DFT results

cubic ordered ZnSe₀.₂₅S₀.₇₅ in P-43m, No. 215, lithium in an interstitial position, alloy with ordered site occupancies by DFT-r2SCAN → QTAIM charge of the Li atom with the defect in the +1 charge state 0.87 e